First-principles data

At the DFT (r2SCAN) level, Li2Ga7 [R3m] shows a net magnetic moment of 0.00 μB per atom. At the DFT (r2SCAN) level, β-iron(III) molybdate shows a net magnetic moment of 0.00 μB per atom. According to optB86b-vdW, MgTlAs [P4/nmm] has a net magnetic moment of 0.00 μB per atom. At the DFT (r2SCAN) level, Co2ZrSi [Fm-3m] shows a net magnetic moment of 0.50 μB per atom. At the PBE0 level, Cs2MgCl4 [I4/mmm] shows a net magnetic moment of 0.00 μB per atom. According to DFT (r2SCAN), Ba4O3 [R-3m] has a net magnetic moment of 0.00 μB per atom. At the DFT (r2SCAN) level, Ti6Ga2O [P-3m1] shows a net magnetic moment of 0.00 μB per atom. At the DFT (r2SCAN) level, LaCeNiPt [Amm2] (remark: the magnetic order is undecided) shows a net magnetic moment of 0.29 μB per atom. At the DFT (r2SCAN) level, Sr3Hf2O7 [Ccce] shows a net magnetic moment of 0.00 μB per atom. At the DFT (r2SCAN) level, NdAuGa3 [I4mm] (remark: 4f moments left out) shows a net magnetic moment of 0.00 μB per atom. At the DFT (r2SCAN) level, calcium dioxide [I4/mmm] shows a net magnetic moment of 0.00 μB per atom. According to HSEsol, Mg24Zn8Te31S [R3m] has a net magnetic moment of 0.00 μB per atom. According to r²SCAN+rVV10, Hf6CoBi2 [P-62m] has a net magnetic moment of 0.00 μB per atom. At the r²SCAN+rVV10 level, Ga2SiTe [P-4m2] shows a net magnetic moment of 0.00 μB per atom. At the r²SCAN+rVV10 level, CaAl2Se2S2 [Cccm] shows a net magnetic moment of 0.00 μB per atom. According to DFT (r2SCAN), MgPtIn [F-43m] has a net magnetic moment of 0.00 μB per atom. At the DFT (r2SCAN) level, Ti3Se4 [C2/m] (remark: the magnetic order is undecided) shows a net magnetic moment of 0.00 μB per atom. According to r²SCAN+D4, Al2Si2O5(OH)4 [Cc] has a net magnetic moment of 0.00 μB per atom. According to DFT (r2SCAN), TiCuGe [Pnma] has a net magnetic moment of 0.00 μB per atom. According to r²SCAN+U, LiTi2O4 [P2/m] (remark: the magnetic order is undecided) has a net magnetic moment of 0.00 μB per atom. At the DFT (r2SCAN) level, half-Heusler TiIrSn shows a net magnetic moment of 0.32 μB per atom. According to HSEsol, Mg16Cd7GeTe8Se16 [Pm] has a net magnetic moment of 0.00 μB per atom. At the r²SCAN+rVV10 level, Ba6PtTi5O18 [P3m1] shows a net magnetic moment of 0.00 μB per atom. At the r²SCAN+rVV10 level, yttrium dodecaboride [Fm-3m] shows a net magnetic moment of 0.00 μB per atom. According to DFT (r2SCAN), Tl3ScSe3 [P21/m] has a net magnetic moment of 0.00 μB per atom. At the r²SCAN+rVV10 level, Mo7TcS16 [Amm2] shows a net magnetic moment of 0.00 μB per atom. At the HSEsol level, CdZn2Te3 [Cc] shows a net magnetic moment of 0.00 μB per atom. According to HSEsol, Y3SbO6 [R3] has a net magnetic moment of 0.00 μB per atom. At the DFT (r2SCAN) level, YPt2Si2 [P4/nmm] shows a net magnetic moment of 0.00 μB per atom. According to r²SCAN+rVV10, CaLaPd [Cmcm] has a net magnetic moment of 0.00 μB per atom. According to hybrid DFT (HSE06), La9Al5Se21 [R3] has a net magnetic moment of 0.00 μB per atom. According to DFT (r2SCAN), Na2Sn(SeO4)2 [R-3m] has a net magnetic moment of 0.00 μB per atom.